DFT results

We ran r2SCAN+SOC on CaLaPt4 (No. 71) and found that its formation energy is -0.95 eV per atom. We ran r2SCAN on MoGaO3 (P21/m) (remark: not the ground state) and found that its formation energy is -1.76 eV per atom. We ran PET-MAD-S 1.6 (machine-learned potential) on Cu2ZnPbSe4 (No. 121) and found that its formation energy is -0.41 eV per atom. We ran PBEsol on TaPt6Al (P4/mmm) and found that its formation energy is -0.74 eV per atom. When Mo3Al5 (Cmmm) is calculated with LDA, the formation energy is -0.15 eV per atom. We ran MACE-MPA-0 (machine-learned potential) on La2OCl (No. 166) and found that its formation energy is -2.30 eV per atom. We ran LDA on CsKGe2F6 (No. 6) and found that its formation energy is -2.62 eV per atom. We ran PBEsol on BaSrWAlO6 (No. 216) and found that its formation energy is -2.80 eV per atom. When TiTaAlC (No. 186) is calculated with r2SCAN, the formation energy is -0.77 eV per atom. When MgSc2In (P4/mmm) is calculated with LDA (remark: doubtful: it includes the strain energy of another functional's geometry), the formation energy is -0.34 eV per atom. We ran PBEsol on SrMoF6 (P312) and found that its formation energy is -2.98 eV per atom. We ran PET-OMat-S (machine-learned potential) on TaGeSi (C2/c) and found that its formation energy is -0.32 eV per atom. We ran r2SCAN on La4Lu2O9 (P-3m1) and found that its formation energy is -3.67 eV per atom. When Sr2PdAgP2 (P-6m2) is calculated with PET-OMat-S (machine-learned potential), the formation energy is -0.87 eV per atom. When AlInSiS (Cc) is calculated with PET-MAD-S 1.6 (machine-learned potential), the formation energy is -0.34 eV per atom. When Hf2ZrZn3Al6 (C2/m) is calculated with r2SCAN, the formation energy is -0.46 eV per atom.